Relaxed structures from a DFT study of Ga at the coincidence interface of Cu(111) with N-terminated TiN(111)

They can include metastable forms and reference structures, such as a clean host or a free molecule. Learned potentials proposed many of the starting structures, and made any amorphous part.

A periodic cell (Cu83GaN36Ti27), relaxed in r2SCAN with the first 30 atoms held:
147
Lattice="7.5849 4.3791 0 -7.5849 4.3791 0 0 0 22.9093" pbc="T T T"
Ti -0.851 1.461 18.439
Ti -3.37 2.925 18.439
Ti 1.687 2.925 18.439
Ti -5.907 4.39 18.439
Ti -0.851 4.391 18.439
Ti 4.206 4.391 18.439
Ti -3.379 5.839 18.439
Ti 1.677 5.84 18.439
Ti -0.841 7.304 18.439
N -5.062 2.926 19.383
N -0.005 2.925 19.383
N 5.052 2.926 19.383
N -0.005 0.006 19.515
N -2.533 1.466 19.525
N 2.523 1.466 19.525
N -2.533 4.385 19.515
N 2.523 4.385 19.515
N -0.005 5.845 19.525
Cu -1.255 0.756 21.129
Cu -2.557 2.927 21.129
Cu 2.499 2.927 21.129
Cu -6.315 5.093 21.129
Cu -3.784 5.135 21.129
Cu -1.259 5.093 21.129
Cu 1.273 5.135 21.129
Cu 3.798 5.093 21.129
Cu -0.029 7.306 21.129
Cu -5.062 2.926 21.278
Cu -0.005 2.925 21.278
Cu 5.052 2.926 21.278
Cu -0.004 0.004 0.269
Cu -1.281 2.195 0.314
Cu 1.266 2.184 0.312
Cu 3.775 2.195 0.313
Cu -5.055 4.395 0.314
Cu -2.533 4.384 0.269
Cu 0.002 4.396 0.312
Cu 2.524 4.384 0.268
Cu 5.059 4.396 0.314
Cu -1.263 6.563 0.314
Cu 1.247 6.573 0.313
Cu 3.794 6.563 0.314
Cu -2.529 1.466 2.379
Cu -0.002 1.461 2.362
Cu 2.526 1.465 2.376
Cu -6.325 3.656 2.364
Cu -3.79 3.656 2.364
Cu -1.268 3.659 2.362
Cu 1.267 3.656 2.358
Cu 3.788 3.658 2.362
Cu 6.323 3.656 2.364
Cu -2.533 5.841 2.365
Cu -0.003 5.844 2.376
Cu 2.525 5.84 2.362
Cu -1.262 0.736 4.428
Cu 1.264 0.732 4.425
Cu -5.056 2.924 4.427
Cu -2.527 2.927 4.428
Cu 0.001 2.926 4.423
Cu 2.528 2.925 4.423
Cu 5.055 2.928 4.428
Cu -3.795 5.115 4.428
Cu -1.268 5.117 4.425
Cu 1.264 5.114 4.423
Cu 3.794 5.116 4.427
Cu -0.002 7.302 4.427
Cu -0.001 0.001 6.48
Cu -3.788 2.194 6.492
Cu -1.271 2.193 6.491
Cu 1.266 2.18 6.482
Cu 3.792 2.191 6.489
Cu -5.056 4.385 6.493
Cu -2.532 4.385 6.481
Cu -0.009 4.393 6.481
Cu 2.535 4.388 6.472
Cu 5.061 4.39 6.492
Cu -1.264 6.571 6.494
Cu 1.259 6.578 6.489
Ga 1.279 3.654 8.549
Cu 3.807 3.666 8.55
Cu -1.251 8.03 8.55
Cu -0.018 1.436 8.552
Cu -2.531 1.463 8.596
Cu -6.326 3.668 8.55
Cu -3.782 3.654 8.55
Cu -1.291 3.666 8.553
Cu -5.048 5.831 8.599
Cu -2.533 5.833 8.551
Cu 2.53 5.849 8.552
Cu -0.006 5.857 8.601
Cu -5.058 2.927 10.501
Cu -0.006 2.922 10.506
Cu 5.058 2.925 10.501
Cu -2.508 2.92 10.649
Cu -3.803 5.09 10.65
Cu 6.305 5.096 10.648
Cu 1.254 0.751 10.66
Cu 2.56 2.916 10.665
Cu -1.28 5.139 10.66
Cu 1.249 5.105 10.668
Cu 3.784 5.138 10.659
Cu 0.019 7.307 10.651
N -0.002 0.006 12.253
N -2.53 1.466 12.261
N 2.527 1.466 12.264
N -2.531 4.386 12.252
N 2.526 4.385 12.254
N -0.002 5.845 12.264
N -5.058 2.926 12.396
N -0.001 2.926 12.398
N 5.054 2.924 12.396
Ti 0.844 1.461 13.342
Ti -1.695 2.927 13.338
Ti 3.364 2.927 13.344
Ti -4.212 4.392 13.34
Ti 0.844 4.392 13.345
Ti 5.901 4.392 13.337
Ti -1.684 5.841 13.341
Ti 3.372 5.841 13.341
Ti 0.835 7.306 13.339
N -0.847 1.464 14.661
N -3.372 2.926 14.661
N 1.684 2.926 14.662
N -5.903 4.387 14.661
N -0.847 4.386 14.661
N 4.21 4.387 14.661
N -3.375 5.843 14.661
N 1.682 5.844 14.661
N -0.844 7.305 14.661
Ti -0.004 0.006 15.889
Ti -2.532 1.465 15.889
Ti 2.525 1.466 15.89
Ti -5.061 2.925 15.888
Ti -0.003 2.926 15.889
Ti 5.054 2.926 15.889
Ti -2.532 4.386 15.889
Ti 2.525 4.386 15.89
Ti -0.003 5.845 15.89
N 0.84 1.464 17.117
N -1.691 2.925 17.117
N 3.365 2.925 17.117
N -4.217 4.387 17.117
N 0.84 4.387 17.117
N 5.896 4.387 17.117
N -1.688 5.844 17.117
N 3.368 5.844 17.117
N 0.837 7.305 17.117

A periodic cell (Cu83GaN36Ti27), relaxed in r2SCAN with the first 30 atoms held:
147
Lattice="7.5849 4.3791 0 -7.5849 4.3791 0 0 0 22.9093" pbc="T T T"
Ti -0.851 1.461 18.439
Ti -3.37 2.925 18.439
Ti 1.687 2.925 18.439
Ti -5.907 4.39 18.439
Ti -0.851 4.391 18.439
Ti 4.206 4.391 18.439
Ti -3.379 5.839 18.439
Ti 1.677 5.84 18.439
Ti -0.841 7.304 18.439
N -5.062 2.926 19.383
N -0.005 2.925 19.383
N 5.052 2.926 19.383
N -0.005 0.006 19.515
N -2.533 1.466 19.525
N 2.523 1.466 19.525
N -2.533 4.385 19.515
N 2.523 4.385 19.515
N -0.005 5.845 19.525
Cu -1.255 0.756 21.129
Cu -2.557 2.927 21.129
Cu 2.499 2.927 21.129
Cu -6.315 5.093 21.129
Cu -3.784 5.135 21.129
Cu -1.259 5.093 21.129
Cu 1.273 5.135 21.129
Cu 3.798 5.093 21.129
Cu -0.029 7.306 21.129
Cu -5.062 2.926 21.278
Cu -0.005 2.925 21.278
Cu 5.052 2.926 21.278
Cu -0.005 0.005 0.269
Cu -1.283 2.196 0.314
Cu 1.265 2.185 0.313
Cu 3.775 2.195 0.312
Cu -5.055 4.396 0.312
Cu -2.534 4.385 0.268
Cu 0.001 4.396 0.313
Cu 2.523 4.385 0.268
Cu 5.059 4.396 0.314
Cu -1.264 6.564 0.314
Cu 1.246 6.574 0.314
Cu 3.792 6.563 0.314
Cu -2.532 1.467 2.376
Cu -0.005 1.463 2.362
Cu 2.525 1.467 2.372
Cu -6.326 3.659 2.362
Cu -3.792 3.657 2.362
Cu -1.271 3.66 2.364
Cu 1.264 3.657 2.362
Cu 3.787 3.659 2.362
Cu 6.322 3.658 2.364
Cu -2.533 5.842 2.363
Cu -0.004 5.846 2.376
Cu 2.523 5.84 2.364
Cu -1.266 0.739 4.426
Cu 1.262 0.738 4.423
Cu -5.059 2.925 4.426
Cu -2.533 2.927 4.426
Cu -0.005 2.929 4.426
Cu 2.526 2.926 4.423
Cu 5.057 2.929 4.426
Cu -3.795 5.117 4.423
Cu -1.267 5.119 4.427
Cu 1.26 5.115 4.427
Cu 3.791 5.116 4.426
Cu -0.001 7.306 4.427
Cu -0.007 0.005 6.475
Cu -3.793 2.191 6.492
Cu -1.274 2.197 6.492
Cu 1.255 2.199 6.482
Cu 3.794 2.201 6.481
Cu -5.058 4.381 6.481
Cu -2.528 4.383 6.475
Cu -0.003 4.392 6.493
Cu 2.525 4.391 6.475
Cu 5.057 4.392 6.492
Cu -1.263 6.574 6.493
Cu 1.256 6.573 6.493
Cu -1.269 3.667 8.548
Cu 6.329 3.654 8.549
Cu 2.517 5.839 8.548
Cu -2.532 1.467 8.594
Cu -0.027 1.456 8.551
Ga 2.525 1.466 8.599
Cu -3.772 3.642 8.552
Cu 1.269 3.67 8.553
Cu 3.791 3.683 8.551
Cu -2.524 5.833 8.552
Cu -0.003 5.846 8.597
Cu 1.246 8.035 8.552
Cu -5.062 2.922 10.503
Cu -0.007 2.928 10.503
Cu 5.055 2.927 10.503
Cu -2.508 2.92 10.649
Cu 1.244 5.1 10.65
Cu 3.778 5.139 10.649
Cu 6.298 5.095 10.648
Cu 1.239 0.753 10.667
Cu 2.549 2.933 10.668
Cu -3.803 5.09 10.667
Cu -1.276 5.135 10.65
Cu 0.015 7.299 10.651
N -0.003 0.006 12.255
N -2.53 1.465 12.259
N 2.527 1.465 12.262
N -2.53 4.384 12.255
N 2.527 4.385 12.255
N -0.001 5.844 12.262
N -5.058 2.926 12.397
N -0.001 2.925 12.397
N 5.053 2.924 12.397
Ti 0.843 1.462 13.345
Ti -1.694 2.926 13.337
Ti 3.364 2.926 13.345
Ti -4.213 4.39 13.346
Ti 0.844 4.392 13.341
Ti 5.901 4.392 13.338
Ti -1.684 5.841 13.341
Ti 3.372 5.84 13.338
Ti 0.835 7.305 13.34
N -0.847 1.464 14.661
N -3.372 2.926 14.661
N 1.684 2.926 14.662
N -5.903 4.386 14.662
N -0.847 4.386 14.661
N 4.21 4.387 14.661
N -3.374 5.844 14.662
N 1.682 5.843 14.661
N -0.844 7.305 14.661
Ti -0.003 0.006 15.889
Ti -2.532 1.466 15.889
Ti 2.525 1.466 15.89
Ti -5.061 2.925 15.889
Ti -0.003 2.926 15.889
Ti 5.054 2.925 15.889
Ti -2.531 4.386 15.889
Ti 2.524 4.385 15.889
Ti -0.003 5.845 15.89
N 0.84 1.464 17.117
N -1.692 2.925 17.117
N 3.365 2.925 17.117
N -4.217 4.387 17.117
N 0.84 4.387 17.118
N 5.896 4.387 17.117
N -1.688 5.844 17.117
N 3.368 5.844 17.117
N 0.837 7.304 17.117

A periodic cell (Cu83GaN36Ti27), relaxed in r2SCAN with the first 30 atoms held:
147
Lattice="7.5849 4.3791 0 -7.5849 4.3791 0 0 0 22.9093" pbc="T T T"
Ti -0.851 1.461 18.439
Ti -3.37 2.925 18.439
Ti 1.687 2.925 18.439
Ti -5.907 4.39 18.439
Ti -0.851 4.391 18.439
Ti 4.206 4.391 18.439
Ti -3.379 5.839 18.439
Ti 1.677 5.84 18.439
Ti -0.841 7.304 18.439
N -5.062 2.926 19.383
N -0.005 2.925 19.383
N 5.052 2.926 19.383
N -0.005 0.006 19.515
N -2.533 1.466 19.525
N 2.523 1.466 19.525
N -2.533 4.385 19.515
N 2.523 4.385 19.515
N -0.005 5.845 19.525
Cu -1.255 0.756 21.129
Cu -2.557 2.927 21.129
Cu 2.499 2.927 21.129
Cu -6.315 5.093 21.129
Cu -3.784 5.135 21.129
Cu -1.259 5.093 21.129
Cu 1.273 5.135 21.129
Cu 3.798 5.093 21.129
Cu -0.029 7.306 21.129
Cu -5.062 2.926 21.278
Cu -0.005 2.925 21.278
Cu 5.052 2.926 21.278
Cu -0.005 0.006 0.269
Cu -1.282 2.195 0.313
Cu 1.266 2.185 0.313
Cu 3.776 2.195 0.315
Cu -5.054 4.396 0.315
Cu -2.532 4.384 0.269
Cu 0.001 4.397 0.313
Cu 2.523 4.384 0.268
Cu 5.058 4.396 0.315
Cu -1.263 6.564 0.315
Cu 1.247 6.575 0.315
Cu 3.793 6.564 0.314
Cu -2.532 1.467 2.378
Cu -0.004 1.462 2.363
Cu 2.525 1.467 2.377
Cu -6.327 3.659 2.365
Cu -3.791 3.657 2.365
Cu -1.27 3.659 2.363
Cu 1.265 3.657 2.362
Cu 3.786 3.659 2.365
Cu 6.321 3.658 2.365
Cu -2.533 5.841 2.365
Cu -0.004 5.846 2.377
Cu 2.523 5.841 2.365
Cu -1.263 0.74 4.427
Cu 1.262 0.741 4.428
Cu -5.058 2.928 4.426
Cu -2.527 2.928 4.428
Cu -0.001 2.928 4.425
Cu 2.524 2.928 4.427
Cu 5.055 2.928 4.427
Cu -3.795 5.117 4.428
Cu -1.264 5.114 4.427
Cu 1.261 5.115 4.428
Cu 3.792 5.118 4.427
Cu -0.002 7.306 4.428
Cu -0.001 0.003 6.477
Cu -3.789 2.199 6.489
Cu -1.265 2.199 6.499
Cu 1.262 2.198 6.499
Cu 3.784 2.2 6.488
Cu -5.06 4.392 6.489
Cu -2.534 4.389 6.477
Cu 0 4.387 6.499
Cu 2.532 4.39 6.476
Cu 5.062 4.393 6.487
Cu -1.265 6.569 6.487
Cu 1.26 6.573 6.489
Cu -0.007 1.432 8.539
Cu -6.323 3.66 8.545
Cu -3.789 3.66 8.545
Cu -1.293 3.684 8.539
Cu 1.301 3.671 8.539
Cu 3.8 3.676 8.54
Cu -2.547 5.846 8.54
Cu 2.528 5.845 8.545
Cu -1.252 8.023 8.54
Cu -2.536 1.467 8.584
Cu -5.049 5.842 8.584
Cu 0.003 5.857 8.585
Cu -5.057 2.928 10.498
Ga 0 2.929 10.478
Cu 5.056 2.928 10.495
Cu 1.263 0.752 10.647
Cu -2.516 2.923 10.646
Cu 2.574 2.925 10.628
Cu -3.804 5.095 10.649
Cu 1.253 5.11 10.647
Cu 3.779 5.139 10.649
Cu 6.296 5.079 10.627
Cu -1.285 5.159 10.628
Cu 0.024 7.309 10.649
N 0 0.011 12.253
N -2.526 1.471 12.258
N 2.52 1.467 12.259
N -2.527 4.381 12.253
N 2.521 4.384 12.253
N 0 5.839 12.259
N -5.059 2.925 12.392
N -0.002 2.926 12.393
N 5.055 2.925 12.391
Ti 3.361 2.927 13.332
Ti -4.213 4.392 13.336
Ti 5.901 4.394 13.332
Ti -1.684 5.839 13.331
Ti 3.372 5.841 13.336
Ti 0.835 7.306 13.337
Ti 0.85 1.45 13.368
Ti -1.708 2.927 13.368
Ti 0.851 4.404 13.368
N -0.847 1.464 14.66
N -3.376 2.926 14.661
N 1.685 2.926 14.661
N -5.901 4.384 14.661
N -0.847 4.387 14.661
N 4.209 4.387 14.659
N -3.376 5.843 14.659
N 1.683 5.847 14.661
N -0.843 7.305 14.659
Ti -0.006 0.008 15.889
Ti -2.529 1.464 15.889
Ti 2.525 1.468 15.889
Ti -5.06 2.926 15.881
Ti -0.004 2.926 15.892
Ti 5.054 2.926 15.884
Ti -2.529 4.387 15.889
Ti 2.525 4.383 15.889
Ti -0.006 5.843 15.889
N 0.84 1.464 17.117
N -1.692 2.925 17.117
N 3.366 2.925 17.117
N -4.216 4.388 17.117
N 0.84 4.388 17.117
N 5.896 4.386 17.117
N -1.689 5.845 17.117
N 3.368 5.843 17.117
N 0.836 7.305 17.116

A periodic cell (Cu83GaN36Ti27), relaxed in r2SCAN with the first 30 atoms held:
147
Lattice="7.5849 4.3791 0 -7.5849 4.3791 0 0 0 22.9093" pbc="T T T"
Ti -0.851 1.461 18.439
Ti -3.37 2.925 18.439
Ti 1.687 2.925 18.439
Ti -5.907 4.39 18.439
Ti -0.851 4.391 18.439
Ti 4.206 4.391 18.439
Ti -3.379 5.839 18.439
Ti 1.677 5.84 18.439
Ti -0.841 7.304 18.439
N -5.062 2.926 19.383
N -0.005 2.925 19.383
N 5.052 2.926 19.383
N -0.005 0.006 19.515
N -2.533 1.466 19.525
N 2.523 1.466 19.525
N -2.533 4.385 19.515
N 2.523 4.385 19.515
N -0.005 5.845 19.525
Cu -1.255 0.756 21.129
Cu -2.557 2.927 21.129
Cu 2.499 2.927 21.129
Cu -6.315 5.093 21.129
Cu -3.784 5.135 21.129
Cu -1.259 5.093 21.129
Cu 1.273 5.135 21.129
Cu 3.798 5.093 21.129
Cu -0.029 7.306 21.129
Cu -5.062 2.926 21.278
Cu -0.005 2.925 21.278
Cu 5.052 2.926 21.278
Cu -0.005 0.005 0.269
Cu -1.282 2.194 0.314
Cu 1.266 2.184 0.313
Cu 3.775 2.195 0.313
Cu -5.055 4.395 0.314
Cu -2.533 4.384 0.27
Cu 0.003 4.395 0.313
Cu 2.524 4.383 0.268
Cu 5.058 4.396 0.313
Cu -1.262 6.563 0.314
Cu 1.247 6.574 0.315
Cu 3.794 6.563 0.314
Cu -2.532 1.464 2.377
Cu -0.004 1.46 2.364
Cu 2.525 1.465 2.376
Cu -6.327 3.657 2.365
Cu -3.792 3.655 2.364
Cu -1.269 3.657 2.363
Cu 1.266 3.655 2.363
Cu 3.787 3.656 2.364
Cu 6.32 3.655 2.364
Cu -2.533 5.839 2.364
Cu -0.003 5.842 2.377
Cu 2.524 5.839 2.363
Cu -1.265 0.735 4.426
Cu 1.264 0.736 4.427
Cu -5.058 2.923 4.426
Cu -2.529 2.924 4.425
Cu 0.001 2.925 4.427
Cu 2.528 2.924 4.426
Cu 5.054 2.924 4.429
Cu -3.794 5.115 4.428
Cu -1.266 5.114 4.426
Cu 1.265 5.112 4.43
Cu 3.79 5.112 4.428
Cu -0.003 7.302 4.425
Cu 0.002 0.003 6.473
Cu -3.79 2.19 6.486
Cu -1.267 2.195 6.488
Cu 1.269 2.192 6.495
Cu 3.786 2.195 6.497
Cu -5.055 4.384 6.486
Cu -2.53 4.382 6.475
Cu -0.002 4.388 6.488
Cu 2.529 4.38 6.485
Cu 5.061 4.388 6.49
Cu -1.263 6.571 6.49
Cu 1.258 6.572 6.489
Cu -0.013 1.449 8.537
Cu -3.778 3.646 8.54
Cu -6.326 3.664 8.542
Cu -1.273 3.667 8.541
Cu 1.266 3.66 8.539
Cu 3.8 3.672 8.546
Cu -2.528 5.828 8.54
Cu 2.52 5.841 8.539
Cu -1.244 8.032 8.541
Cu -2.522 1.47 8.581
Cu -5.054 5.826 8.583
Cu -0.003 5.847 8.587
Cu -5.06 2.928 10.492
Cu 0.007 2.926 10.49
Cu 5.054 2.925 10.494
Cu 1.236 0.732 10.639
Cu -2.487 2.925 10.64
Cu -3.788 5.06 10.63
Cu -1.273 5.137 10.641
Cu 1.232 5.125 10.641
Cu 6.307 5.095 10.638
Cu 3.802 5.177 10.631
Cu 0.008 7.303 10.643
Ga 2.548 2.933 10.664
N 2.531 1.494 12.246
N -2.531 4.386 12.246
N 2.53 4.358 12.236
N -0.002 0.007 12.253
N -2.531 1.465 12.255
N -0.001 5.845 12.263
N -5.056 2.927 12.39
N 0.006 2.926 12.391
N 5.04 2.925 12.399
Ti 0.838 1.463 13.349
Ti -1.694 2.927 13.335
Ti -4.212 4.394 13.338
Ti 5.9 4.39 13.328
Ti -1.685 5.844 13.329
Ti 3.372 5.841 13.336
Ti 0.836 7.307 13.333
Ti 3.38 2.927 13.432
Ti 0.838 4.391 13.352
N -0.849 1.466 14.658
N -3.371 2.926 14.652
N 1.676 2.926 14.671
N -5.902 4.388 14.656
N -0.849 4.386 14.658
N 4.213 4.393 14.664
N -3.372 5.838 14.665
N 1.683 5.843 14.656
N -0.844 7.305 14.659
Ti 0 0.006 15.884
Ti 2.521 1.466 15.897
Ti -5.064 2.926 15.882
Ti 0.002 2.926 15.888
Ti 5.054 2.926 15.894
Ti -2.534 4.392 15.881
Ti 2.521 4.387 15.896
Ti 0 5.846 15.886
Ti 5.05 5.839 15.881
N 0.837 1.463 17.119
N -1.693 2.926 17.112
N 3.365 2.925 17.119
N -4.216 4.386 17.116
N 0.838 4.389 17.119
N 5.897 4.389 17.118
N -1.687 5.842 17.118
N 3.369 5.846 17.116
N 0.836 7.305 17.116

A slab (Cu84GaN36Ti27), relaxed in r2SCAN with the first 30 atoms held:
148
Lattice="7.5849 4.3791 0 -7.5849 4.3791 0 0 0 34.14" pbc="T T F"
Ti -0.851 1.46 12.562
Ti -3.37 2.925 12.562
Ti 1.687 2.925 12.562
Ti -5.908 4.39 12.562
Ti -0.851 4.39 12.562
Ti 4.206 4.39 12.562
Ti -3.38 5.839 12.562
Ti 1.677 5.839 12.562
Ti -0.842 7.304 12.562
N -5.062 2.925 13.506
N -0.005 2.925 13.506
N 5.052 2.925 13.506
N -0.005 0.006 13.638
N -2.534 1.465 13.649
N 2.523 1.465 13.649
N -2.534 4.385 13.638
N 2.523 4.385 13.638
N -0.005 5.844 13.649
Cu -1.256 0.756 15.253
Cu -2.558 2.927 15.253
Cu 2.499 2.927 15.253
Cu -6.316 5.093 15.253
Cu -3.784 5.134 15.253
Cu -1.259 5.093 15.253
Cu 1.273 5.135 15.253
Cu 3.798 5.093 15.253
Cu -0.029 7.306 15.253
Cu -5.062 2.925 15.401
Cu -0.005 2.925 15.401
Cu 5.052 2.925 15.401
Ga 1.682 2.925 4.847
N 0.002 0.018 6.518
N -2.534 1.467 6.487
N 2.497 1.51 6.462
N -5.06 2.925 6.488
N 0.047 2.925 6.462
N 5.037 2.925 6.518
N 2.497 4.34 6.462
N -2.534 4.383 6.487
N 0.002 5.832 6.518
Ti -1.685 2.925 7.295
Ti -4.221 4.389 7.295
Ti 5.894 4.385 7.327
Ti -1.691 5.844 7.327
Ti 3.364 5.84 7.295
Ti 0.838 7.304 7.327
Ti 0.827 1.447 7.395
Ti 3.387 2.925 7.396
Ti 0.827 4.402 7.395
N -0.848 1.47 8.824
N -3.375 2.925 8.806
N 1.682 2.925 8.85
N -5.901 4.388 8.824
N -0.848 4.38 8.824
N 4.204 4.388 8.824
N -3.381 5.841 8.824
N 1.684 5.841 8.824
N -0.847 7.304 8.834
Ti -2.533 1.465 9.989
Ti 2.525 1.462 10.015
Ti -5.061 2.924 9.991
Ti -0.006 2.924 10.015
Ti 5.056 2.924 10.007
Ti -2.533 4.383 9.989
Ti 2.525 4.386 10.014
Ti 7.578 4.38 10.005
Ti -0.007 5.847 10.006
N 0.837 1.464 11.24
N -1.693 2.924 11.234
N 3.368 2.924 11.24
N -4.217 4.381 11.234
N 0.837 4.385 11.24
N 5.893 4.385 11.236
N -1.691 5.843 11.236
N 3.368 5.847 11.234
N 0.84 7.303 11.236
Cu -0.005 0.006 17.307
Cu -2.533 4.385 17.307
Cu 2.524 4.385 17.307
Cu -1.282 2.196 17.353
Cu 1.265 2.185 17.354
Cu 3.775 2.196 17.353
Cu -5.054 4.396 17.353
Cu 0.003 4.396 17.353
Cu 5.059 4.396 17.353
Cu -1.263 6.564 17.354
Cu 1.247 6.575 17.353
Cu 3.793 6.564 17.353
Cu -2.534 1.466 19.422
Cu -0.007 1.461 19.408
Cu 2.523 1.466 19.422
Cu -6.329 3.659 19.407
Cu -3.793 3.657 19.407
Cu -1.272 3.659 19.407
Cu 1.264 3.657 19.407
Cu 3.784 3.659 19.407
Cu 6.32 3.657 19.407
Cu -2.535 5.84 19.408
Cu -0.005 5.845 19.422
Cu 2.522 5.84 19.408
Cu -1.267 0.737 21.479
Cu 1.26 0.737 21.479
Cu -5.06 2.927 21.47
Cu -2.532 2.928 21.479
Cu -0.003 2.927 21.47
Cu 2.525 2.928 21.479
Cu 5.053 2.927 21.47
Cu -3.795 5.116 21.479
Cu -1.269 5.116 21.479
Cu 1.261 5.116 21.479
Cu 3.788 5.116 21.479
Cu -0.003 7.307 21.479
Cu -0.004 0.007 23.543
Cu -3.797 2.197 23.542
Cu -1.267 2.198 23.541
Cu 1.26 2.197 23.542
Cu 3.79 2.198 23.541
Cu -5.06 4.386 23.542
Cu -2.532 4.386 23.543
Cu -0.004 4.386 23.542
Cu 2.524 4.386 23.543
Cu 5.053 4.386 23.542
Cu -1.268 6.577 23.542
Cu 1.261 6.577 23.542
Cu -2.529 1.469 25.601
Cu -0.001 1.469 25.602
Cu 2.527 1.469 25.601
Cu -6.321 3.659 25.602
Cu -3.793 3.659 25.602
Cu -1.265 3.659 25.602
Cu 1.263 3.659 25.602
Cu 3.792 3.659 25.602
Cu 6.32 3.658 25.602
Cu -2.529 5.848 25.602
Cu -0.001 5.848 25.601
Cu 2.527 5.848 25.602
Cu -1.267 0.738 27.642
Cu 1.262 0.738 27.642
Cu -5.059 2.928 27.643
Cu -2.531 2.928 27.642
Cu -0.002 2.928 27.643
Cu 2.526 2.928 27.642
Cu 5.054 2.928 27.643
Cu -3.795 5.118 27.642
Cu -1.267 5.118 27.642
Cu 1.262 5.118 27.642
Cu 3.79 5.117 27.642
Cu -0.003 7.307 27.642

A slab (Cu84GaN36Ti27), relaxed in r2SCAN with the first 30 atoms held:
148
Lattice="7.5849 4.3791 0 -7.5849 4.3791 0 0 0 34.14" pbc="T T F"
Ti -0.851 1.46 12.562
Ti -3.37 2.925 12.562
Ti 1.687 2.925 12.562
Ti -5.908 4.39 12.562
Ti -0.851 4.39 12.562
Ti 4.206 4.39 12.562
Ti -3.38 5.839 12.562
Ti 1.677 5.839 12.562
Ti -0.842 7.304 12.562
N -5.062 2.925 13.506
N -0.005 2.925 13.506
N 5.052 2.925 13.506
N -0.005 0.006 13.638
N -2.534 1.465 13.649
N 2.523 1.465 13.649
N -2.534 4.385 13.638
N 2.523 4.385 13.638
N -0.005 5.844 13.649
Cu -1.256 0.756 15.253
Cu -2.558 2.927 15.253
Cu 2.499 2.927 15.253
Cu -6.316 5.093 15.253
Cu -3.784 5.134 15.253
Cu -1.259 5.093 15.253
Cu 1.273 5.135 15.253
Cu 3.798 5.093 15.253
Cu -0.029 7.306 15.253
Cu -5.062 2.925 15.401
Cu -0.005 2.925 15.401
Cu 5.052 2.925 15.401
Ga -5.903 4.387 4.845
N -2.534 1.464 6.487
N 0.002 2.914 6.518
N 5.051 2.927 6.488
N -5.087 2.97 6.462
N -7.537 4.385 6.461
N -2.547 4.385 6.518
N 2.525 4.385 6.487
N -5.087 5.8 6.462
N 0.002 5.857 6.518
Ti -1.691 2.925 7.327
Ti 3.364 2.921 7.295
Ti 0.838 4.385 7.328
Ti 5.9 4.385 7.295
Ti -1.691 5.845 7.328
Ti 3.364 5.849 7.295
Ti 0.827 1.484 7.396
Ti -4.198 4.385 7.395
Ti 0.828 7.286 7.395
N -0.848 1.46 8.824
N -3.38 2.923 8.824
N 1.686 2.922 8.824
N -0.848 4.386 8.834
N 4.208 4.386 8.805
N -3.381 5.846 8.824
N 1.684 5.847 8.824
N -0.846 7.31 8.824
N -5.905 4.386 8.85
Ti -0.007 0.005 10.014
Ti -2.533 1.464 9.989
Ti 2.525 1.466 10.015
Ti -5.06 2.922 10.015
Ti -0.007 2.928 10.007
Ti 5.052 2.924 9.991
Ti -2.529 4.384 10.006
Ti 2.525 4.384 9.989
Ti -0.006 5.84 10.006
N 0.837 1.466 11.24
N -1.691 2.923 11.236
N 3.368 2.927 11.234
N -4.217 4.384 11.24
N 0.839 4.384 11.236
N 5.891 4.384 11.234
N -1.691 5.845 11.236
N 3.368 5.841 11.234
N 0.838 7.302 11.24
Cu -0.005 0.006 17.307
Cu -2.533 4.385 17.307
Cu 2.523 4.385 17.307
Cu -1.282 2.196 17.353
Cu 1.265 2.184 17.354
Cu 3.775 2.196 17.353
Cu -5.054 4.396 17.353
Cu 0.002 4.396 17.353
Cu 5.059 4.396 17.353
Cu -1.263 6.563 17.354
Cu 1.247 6.575 17.353
Cu 3.793 6.563 17.354
Cu -2.534 1.465 19.422
Cu -0.007 1.46 19.408
Cu 2.523 1.465 19.422
Cu -6.329 3.658 19.408
Cu -3.793 3.656 19.408
Cu -1.273 3.658 19.407
Cu 1.264 3.656 19.408
Cu 3.784 3.658 19.407
Cu 6.32 3.656 19.408
Cu -2.535 5.84 19.408
Cu -0.006 5.845 19.423
Cu 2.522 5.84 19.408
Cu -1.267 0.736 21.479
Cu 1.259 0.736 21.48
Cu -5.06 2.926 21.471
Cu -2.532 2.926 21.479
Cu -0.003 2.926 21.471
Cu 2.525 2.926 21.479
Cu 5.053 2.926 21.47
Cu -3.795 5.115 21.479
Cu -1.269 5.115 21.48
Cu 1.261 5.115 21.479
Cu 3.787 5.115 21.48
Cu -0.004 7.306 21.479
Cu -0.004 0.006 23.543
Cu -3.797 2.196 23.542
Cu -1.267 2.196 23.542
Cu 1.259 2.196 23.542
Cu 3.789 2.196 23.542
Cu -5.061 4.385 23.542
Cu -2.533 4.385 23.543
Cu -0.004 4.385 23.542
Cu 2.524 4.385 23.543
Cu 5.053 4.385 23.542
Cu -1.269 6.575 23.542
Cu 1.261 6.575 23.542
Cu -2.53 1.467 25.601
Cu -0.002 1.467 25.602
Cu 2.527 1.467 25.601
Cu -6.322 3.656 25.602
Cu -3.794 3.656 25.602
Cu -1.266 3.656 25.602
Cu 1.263 3.656 25.602
Cu 3.791 3.656 25.602
Cu 6.319 3.656 25.602
Cu -2.53 5.846 25.602
Cu -0.001 5.846 25.601
Cu 2.527 5.846 25.602
Cu -1.268 0.736 27.643
Cu 1.261 0.736 27.643
Cu -5.06 2.925 27.643
Cu -2.532 2.925 27.643
Cu -0.003 2.925 27.643
Cu 2.525 2.925 27.643
Cu 5.053 2.925 27.643
Cu -3.796 5.115 27.643
Cu -1.268 5.115 27.643
Cu 1.261 5.115 27.643
Cu 3.789 5.115 27.643
Cu -0.003 7.304 27.643
